First-principles data

| compound | space group | system | method | remark | result |
|---|---|---|---|---|---|
| marcasite-type cobalt diselenide | - | - | r2SCAN meta-GGA | - | lattice vibrational free energy at 50 K 33 meV per atom; lattice vibrational free energy at 100 K 30 meV per atom; lattice vibrational free energy at 200 K 13 meV per atom; lattice vibrational free energy at 298 K -14 meV per atom; lattice vibrational free energy at 600 K -140 meV per atom; lattice vibrational free energy at 1000 K -367 meV per atom |
| ordered CaTe0.5Se0.5 | R-3m, No. 166 | temperature: 300 K | r2SCAN+rVV10 | - | κL,a 6.6 W m-1 K-1; lattice thermal conductivity along the b axis 6.6 W m-1 K-1; κ_lat (c axis) 7.1 W m-1 K-1 |
| Co2O5P | C2/c, No. 15 | temperature: 300 K | r2SCAN+U | - | phonon frequency at 50% of cumulative κ_lat (grain size 100 nm) 111 cm^-1; phonon frequency at 90% of cumulative κ_lat (grain size 100 nm) 261 cm^-1 |
| half-Heusler RuNbSb | - | hole transport | HSE06 + spin-orbit coupling | - | thermopower S with 1e+18 carriers/cm³ at 300 K 610 μV/K; thermopower S with 1e+19 carriers/cm³ at 300 K 413 μV/K; thermopower S with 1e+20 carriers/cm³ at 300 K 224 μV/K; thermopower S with 1e+21 carriers/cm³ at 300 K 75 μV/K |
| Ba4As2S | I-42d | electrons | r2SCAN + spin-orbit coupling | - | thermopower S with 1e+18 carriers/cm³ at 600 K -595 μV/K; thermopower S with 1e+19 carriers/cm³ at 600 K -398 μV/K; thermopower S with 1e+20 carriers/cm³ at 600 K -209 μV/K; thermopower S with 1e+21 carriers/cm³ at 600 K -67 μV/K |
| RhPtCuS4 | Imma, No. 74 | temperature: 600 K | r2SCAN meta-GGA | - | κL,a 7.5 W m-1 K-1; lattice thermal conductivity along the b axis 9.4 W m-1 K-1; κ_lat (c axis) 7.5 W m-1 K-1 |
| ordered Sr3.5Ca0.5PtO6 | R32, No. 155 | - | r2SCAN meta-GGA | signs depend on the cell's orientation | d11 0.3 pC/N; d14 0.1 pC/N |
| calcite-type magnesium carbonate | - | - | r2SCAN meta-GGA | - | Frohlich constant for electrons 3.46; electron polaron stabilization energy 283 meV; e⁻ polaron eff. mass 2.7 m0; Fröhlich coupling constant α for holes 6.94; average LO phonon energy 78 meV |
| ordered Mg0.75Cd0.25Te | P-43m, No. 215 | - | r2SCAN meta-GGA | - | temperature coefficient of the valence band edge at 300 K (fixed lattice) 0.36 meV/K; fixed-lattice zero-point renormalisation of the valence band edge 52 meV; electron–phonon renormalisation of the valence band maximum at 300 K with fixed lattice parameters 135 meV |
| full-Heusler AlTaFe2 | - | temperature: 300 K | r2SCAN meta-GGA | - | phonon frequency at 50% of cumulative κ_lat (grain size 100 nm) 125 cm^-1; phonon frequency at 90% of cumulative κ_lat (grain size 100 nm) 277 cm^-1 |
| Ag3CsSe2 | C2/m, No. 12 | - | r2SCAN+rVV10 | without LO-TO splitting | highest-frequency Γ mode without LO–TO splitting 175 cm^-1 |
| AlHf2N MAX phase | - | - | r2SCAN meta-GGA | without LO-TO splitting | highest-frequency Γ mode without LO–TO splitting 532 cm^-1 |